DFT results

When an orthorhombic Ti2BeB3(112) slab in Pmm2 is calculated with r²SCAN, the surface energy γ is 3.28 J m-2. When a cubic Fe6Sn23(100) slab in Fm-3m is calculated with r²SCAN, the surface energy γ is 0.48 J m-2. When a tetragonal Nb5W4(109) slab in I4/mmm is calculated with r²SCAN, the surface energy γ is 2.80 J m-2. We ran r²SCAN on a triclinic Ag16Al15SbTe8Se24(112) slab in P1 and found that its surface energy γ is 0.35 J m-2. When a tetragonal LaNiCuSn2(100) slab in P4/nmm (ISPIN = 1) is calculated with r²SCAN, the surface energy γ is 1.14 J m-2. We ran GGA-PBEsol on a tetragonal LaPt2Al2(112) slab in P4/nmm and found that its surface energy γ is 1.29 J m-2. We ran r²SCAN on a tetragonal Nb4ZnSi(211) slab in P4/mcc and found that its surface energy γ is 2.41 J m-2. When an orthorhombic Ce5Zr3O16(110) slab in C222 is calculated with r²SCAN, the surface energy γ is 1.28 J m-2.